[r2SCAN meta-GGA] amorphous In-Ga-Zn-O (In:Ga:Zn = 3:2:1), H atom (neighbours Ga at 1.91 Å (which has 4 O), In at 2.43 Å (4 O); nearest O at 2.13 and 2.41 Å) with the most spin in its sphere at interstitial H (charge 0; as H on metal; nearest metals Ga at 1.9 Å, In at 2.4 Å, In at 2.5 Å, In at 2.6 Å and Ga at 2.9 Å) (remark: a learned potential made the glass; this form is never the stable one in HSE06): isotropic part of the ¹H hyperfine tensor = 1057 MHz, ¹H A-tensor principal value (smallest by absolute value) = 1052 MHz, ¹H HFCC (intermediate-magnitude principal component) = 1056 MHz, principal ¹H hyperfine coupling constant of greatest magnitude = 1063 MHz
[r²SCAN + T-matrix and Boltzmann transport] monoclinic HfO2, Al-for-Hf substitution (Al_{Hf}), charge +1, no free-carrier scattering, 1e20 defects/cm³, averaged over directions (remark: this method missed its lab check on dopants that give free carriers; the defect's scattering is probably a little low; the host's anharmonic force constants fit less well than usual): phonon heat conductivity at a temperature of 200 K = 12.7 W m-1 K-1, phonon heat conductivity at a temperature of 400 K = 7.34 W m-1 K-1, phonon heat conductivity at a temperature of 600 K = 5.34 W m-1 K-1
[LAK] YNiAl (P-62m, no. 189), r2SCAN structure: average Fermi velocity = 4.13 ×10⁵ m/s
[ωB97M-V//r²SCAN+rVV10] fluorinated α-Al2O3(0001), with 15.3 F per nm², reaction Al* + 3 F* + NMe3(g) → Al vacancy + AlF3(NMe3)(g) at a top Al atom (originally bonded to 3 O and 3 F), 1.37 nm² cell (remark: not checked against measurements): net reaction energy per atom removed = 2.61 eV
[r²SCAN+rVV10] lead atom replacing selenium in a free-standing 2H-WSe2 monolayer (remark: such values missed their lab check): donor level (+/0) above E_v = 0.14 eV, donor level (+/0) below E_c = 1.56 eV, ε(+1/0) vs. vacuum = -5.21 eV, acceptor level (0/−) above E_v = 1.21 eV, acceptor level (0/−) below E_c = 0.49 eV, ε(0/-1) vs. vacuum = -4.13 eV
[DFT (PBEsol)] ScNiSi3 (Cmmm, no. 65), r2SCAN structure, axes c < a < b: average Fermi velocity = 6.52 ×10⁵ m/s
[HSE06 on r²SCAN geometries] melt-quenched amorphous InGaZnO4 (quench rate 3 K/ps), In atom (bonded to 6 O; 3.82 Å from the defect) at an O vacancy holding two H (charge 0; as two H on metals; the missing O was bonded to 1 In, 1 Ga and 1 Zn; nearest metals Zn at 2.1 Å, In at 2.1 Å, Zn at 2.7 Å, Ga at 3.0 Å and Ga at 3.1 Å) (remark: such values missed their lab check, which had only other elements; a learned potential made the glass; the sign means little, as η is near 1): C_Q (e²qQ/h) of ¹¹⁵In = 192 MHz
[ωB97M-V//r²SCAN+rVV10] GeH4/Si(100) adsorption system, bare p(2×2) substrate with buckled dimers, coverage 0.85 per nm², reacted: split into GeH3 (on Si) and H (on Si), 1 Ge-H bond opened (remark: the same calculation in r2SCAN+rVV10 missed its lab check; other products may be lower): adsorption energy with surface reaction, referenced to the gas-phase molecule (exothermic negative) = -2.01 eV
[RPBE on r²SCAN geometries] Ta2C (P-3m1, no. 164), Al diffusion via vacancies, on Ta's site, paired with a vacancy of Ta, rich limits set by the pure elements or spontaneous vacancies, ignoring other compounds (remark: the same calculation in r2SCAN missed its lab check; diffusion in real samples may be far faster): Q with thermal equilibrium vacancies (Ta-rich limit) = 7.91 eV, Q with thermal equilibrium vacancies (C-rich limit) = 6.92 eV
[HSE06 on r²SCAN geometries] amorphous In-Ga-Zn-O (In:Ga:Zn = 2:1:1), H atom (neighbours Zn at 1.65 Å (which has 3 O), In at 1.82 Å (5 O); nearest O at 2.60 and 2.73 Å) at an O vacancy holding one H (charge -1; as H on metal; the missing O was bonded to 1 In, 1 Ga and 2 Zn; nearest metals In at 1.8 Å, Zn at 2.0 Å, Zn at 2.3 Å, Ga at 2.7 Å and Ga at 3.5 Å) (remark: such values missed their lab check, which had only other elements; a learned potential made the glass; it may ionize in a larger cell; metals trap two of the electrons, and in HSE06 such forms are almost never as stable as charge +1): ²H C_Q = 0.096 MHz, EFG asymmetry parameter η = 0.01
[r²SCAN+SOC] Ta3B2 (P4/mbm, no. 127) (remark: not checked against measurements): ballistic conductance per unit area across the (001) plane = 0.609 ×10¹⁵ S/m², ballistic conductance per unit area across the (100) plane = 0.438 ×10¹⁵ S/m², ballistic conductance per unit area across the (110) plane = 0.429 ×10¹⁵ S/m², ballistic conductance per unit area across the (101) plane = 0.558 ×10¹⁵ S/m², ballistic conductance per unit area across the (111) plane = 0.528 ×10¹⁵ S/m², orientation-averaged ballistic conductance per unit area = 0.484 ×10¹⁵ S/m²
[a mean-field microkinetic model on optB88-vdW//rev-vdW-DF2 (worse than guessing on published processes)] thermal ALD of CuAl2 on Al-terminated θ-CuAl2(001) from Cu(dmap)2, then Al(CH3)2Cl, then H2, doses: 10 Pa for 2 s then 100 Pa for 10 s then 100 Pa for 10 s, with 5 s purges, dmap: 1-dimethylamino-2-propoxide (remark: this model missed its lab check; the precursor already loosens a ligand as it lands; the model has no sink for the precursor's carbon, so any that stays limits growth; saturation is unsure, as dense layers rebuild the surface; no growth of CuAl2, with solid AlN favoured; that may be false, as this functional puts deposition too far uphill; not yet steady): net Al gain per ALD cycle at a substrate temperature of 100 °C = -0.045 atoms/nm², net Cu gain per ALD cycle at a substrate temperature of 100 °C = -0.012 atoms/nm²